{"compound": "H-terminated Si(100)-(2×1) (one H per dimer atom)", "system": "O atom (bonded to 2 Si of the surface) of reacted MoOCl4 (split into Cl4Mo (on H) and O (on Si)), surface concentration Γ = 0.85 nm⁻²", "method": "r2SCAN+rVV10", "remark": "other products may be lower", "shortest O–Si bond length to the surface [Å]": 1.64, "d_max(O–Si_surf) [Å]": 1.66, "perpendicular height above the outermost heavy atom of the adsorbate-free substrate [Å]": 0.6}